FePt2Pd (Pmmm) was studied in HISS, where its total magnetic moment per atom equals 1.15 μ_B/atom.

Within PET-MAD-S 1.6 (machine-learned potential), Ra4SrTe5 (R-3m) (remark: without LO-TO splitting) is found to have a highest Γ-point phonon frequency of 124 cm^-1.

Within PET-OMat-S (machine-learned potential), Ag<sub>2</sub>InBi<sub>3</sub> (Amm2) (+1% biaxial strain parallel to (001)) (remark: doubtful: it relaxed to a cell whose proportions differ from the given one's by over 8%) is found to have an average volume per atom of 27.7 Å³/atom.

Within vdW-DF2, FePt<sub>4</sub>Ni<sub>4</sub> (I4/mmm) (-1.6% axial strain in the [100] direction) is found to have a total magnetic moment per atom of 0.72 μ_B/atom.

Within r2SCAN+D3(BJ)-ATM+SOC, Kr (P6<sub>3</sub>/mmc) is found to have an average volume per atom of 46.7 Å³/atom.

Within r2SCAN, Pb2Ge3C (Cm) (at 8 GPa) is found to have an average volume per atom of 21.7 Å³/atom.

Within HISS, Ge<sub>2</sub>H<sub>4</sub>O<sub>2</sub>SSe (Pc) is found to have an electron effective mass of 0.70 m₀.

Within PBEsol+DMFT, MnBAsO (Pmc2<sub>1</sub>) is found to have a computed energy gap of 0.00 eV.